DFT results

Q: What does ωB97M-V//ωB97X-D3(BJ) give for the reaction of Ti(CH3)Cl3 with SiHCl3 to form Ti(SiCl3)Cl3 and CH4 in the gas phase (remark: not checked against measurements)?
A: The H(TS) − H(separated reactants) at 298 K on the singlet (S = 0) surface is 126.5 kJ mol⁻¹.

Task: estimate the PBE0-D3(BJ)//ωB97X-D3(BJ) result for the gas-phase abstraction Sn(CH3)4 + H → Sn(CH2)(CH3)3 + H2 (remark: the same calculation in ωB97M-V missed its lab check on activation energies).
Answer: activation enthalpy ΔH‡ at 298 K for the doublet pathway from isolated reactants 26.8 kJ mol⁻¹